Q: What does DFT (LDA) give for a 3R-like MoSi2N4 homobilayer with the stacking sequence AbBcBbA BcCaCcB (biaxial strain of +2%, stacking sequence read from the bottom up, capital letters denote anions) (remark: not checked against measurements)?
A: The interlayer spacing between the facing atomic planes is 2.976 Å, the electrostatic potential step (vacuum above minus below) is 175.8 mV, the interlayer shear mode of rigid layers is 18.3 cm-1, the interlayer breathing mode of rigid layers is 28.8 cm-1 and the mean electrostatic potential at the upper layer's atoms minus the lower's is 171.4 mV.

Q: What does r2SCAN ΔSCF on r2SCAN+rVV10 geometries give for a surface Ga atom (bonded to 3 As, and to N of the adsorbate; 0.2 Å below the adsorbate-free surface's top heavy atom) beside intact adsorbed ZrCp(NMe2)3 on clean GaAs(110) slab (adsorbed at an areal density of 0.74/nm²) (remark: its lab check passed, but had no case like this; its calibration, in a metal, may not carry over)?
A: The core-level Ga 2p3/2 binding energy (from the vacuum level of the adsorbate-free surface, calibrated to one measured line) is 1121.61 eV.

Q: What does r2SCAN+rVV10 give for the etch step Cl2(g) → Cl (on 1 Al) + Cl (on 1 O), with the surface's Al-O formed (Cl2 breaking its Cl-Cl bond) on pristine amorphous Al2O3 (1.11 nm² surface cell) (remark: one patch of a glass that a learned potential made; charges from the smooth valence density)?
A: The total Bader charge of the atoms that came from the gas (at the transition state) is -0.54 e and the total Bader charge of the atoms that came from the gas (with the products adsorbed) is -0.56 e.

Task: estimate the rev-vdW-DF2 result for SiH2I adsorbed on the Ni/Si-terminated (111) surface of NiSi precovered with 1.3 iPr-amd per nm² (1.54 nm² cell, iPr-amd: N,N'-diisopropylacetamidinate) (remark: this method missed its lab check on clean surfaces).
Answer: formation energy (against SiH4(g), HI(g) and H2(g)) -1.62 eV